According to r2SCAN, MgLu₂B₆ [P6/mmm, hexagonal] has an E_form of -0.6 eV/atom.
According to r2SCAN, CaSc₄Ga₅ [P4/mmm, tetragonal] has an E_form of -0.6 eV/atom.
According to r2SCAN, In2Ga2N3As [Cm] has an E_form of -0.1 eV/atom.
At the SevenNet-0 (machine-learned potential) level, La₄In₂O [I4/mmm, tetragonal] shows an E_form of -1.1 eV/atom.